{"formula": "a-InGaZnO₄ functionalized with OH at 6.9 groups/nm²", "case": "C atom (bonded to 3 H and N; one of 6 alike) of intact adsorbed Ga(NMe2)3, adsorption density 0.86 nm⁻²", "xc": "r²SCAN+rVV10", "remark": "one small patch, and a learned potential made the glass; the surface is metastable, as it has a lower form; a bond of the surface opens", "shortest bond length C-H [Å]": 1.09, "longest bond length C-H [Å]": 1.10, "bond length C-N [Å]": 1.47, "height above the adsorbate-free surface's top heavy atom [Å]": 2.4}
{"formula": "clean monoclinic HfO₂(1̄11) slab", "case": "C atom (bonded to 3 H and N, and to Hf of the surface) of intact adsorbed ZrCp(NMe2)3, adsorption density 0.76 nm⁻²", "xc": "r²SCAN+rVV10", "shortest bond length C-H [Å]": 1.09, "longest bond length C-H [Å]": 1.11, "bond length C-N [Å]": 1.46, "bond length C-Hf (to the surface) [Å]": 2.81, "height above the adsorbate-free surface's top heavy atom [Å]": 1.1}
{"formula": "p(2×2) asymmetric-dimer reconstruction of clean Ge(100)", "case": "C atom (bonded to 2 H and 2 C) of intact adsorbed EtCOOH, adsorption density 0.78 nm⁻²", "xc": "r²SCAN+rVV10", "shortest bond length C-H [Å]": 1.09, "longest bond length C-H [Å]": 1.10, "shortest bond length C-C [Å]": 1.49, "longest bond length C-C [Å]": 1.52, "height above the adsorbate-free surface's top heavy atom [Å]": 3.2}
{"formula": "dried amorphous SiO2, with strained, exposed Si and 1.4 free OH per nm²", "case": "C atom (bonded to 3 H and N; one of 10 alike) of intact adsorbed Ta(NMe2)5, coverage 0.69 per nm²", "xc": "r²SCAN+rVV10", "remark": "one small patch, and a learned potential made the glass; the surface is metastable, as it has a lower form; at best metastable, as a reacted form is lower", "shortest bond length C-H [Å]": 1.09, "longest bond length C-H [Å]": 1.10, "bond length C-N [Å]": 1.45, "height above the adsorbate-free surface's top heavy atom [Å]": 2.0}
{"formula": "bare Al(111)", "case": "C atom (in C3H9Pt; bonded to 3 H and Pt; C-Pt 2.20 Å) of reacted Pt(MeCp)Me3 (split into C3H9Pt (on Al) and C6H7 (on Al)), coverage 0.91 per nm²", "xc": "r²SCAN+rVV10", "remark": "other products may be lower", "shortest bond length C-H [Å]": 1.09, "longest bond length C-H [Å]": 1.10, "height above the adsorbate-free surface's top heavy atom [Å]": 2.7}
{"formula": "Si(100)-2×1 surface saturated with H–Si–Si–OH dimers, all oriented the same way within a row", "case": "C atom (in a molecule with no bond to the surface; bonded to 3 H and N; one of 2 alike) of intact adsorbed HNMe2, adsorption density 0.85 nm⁻²", "xc": "r²SCAN+rVV10", "remark": "the surface is metastable, as it has a lower form", "shortest bond length C-H [Å]": 1.09, "longest bond length C-H [Å]": 1.10, "bond length C-N [Å]": 1.46, "height above the adsorbate-free surface's top heavy atom [Å]": 1.4}
{"formula": "bare Rh(111) surface", "case": "C atom (bonded to 2 H, N and C; one of 2 alike) of intact adsorbed HNEt2, adsorption density 1.01 nm⁻²", "xc": "r²SCAN+rVV10", "shortest bond length C-H [Å]": 1.09, "longest bond length C-H [Å]": 1.10, "bond length C-N [Å]": 1.48, "bond length C-C [Å]": 1.52, "height above the adsorbate-free surface's top heavy atom [Å]": 2.9}
{"formula": "a-Al₂O₃ functionalized with OH at 7.2 groups/nm²", "case": "C atom (bonded to 3 H and N; one of 10 alike) of intact adsorbed Ta(NMe2)5, adsorption density 0.45 nm⁻²", "xc": "r²SCAN+rVV10", "remark": "one small patch, and a learned potential made the glass; the surface is metastable, as it has a lower form; partly dissociated, with a bond stretched by over 18%; at best metastable, as a reacted form is lower; a bond of the surface opens", "shortest bond length C-H [Å]": 1.09, "longest bond length C-H [Å]": 1.10, "bond length C-N [Å]": 1.45, "height above the adsorbate-free surface's top heavy atom [Å]": 1.4}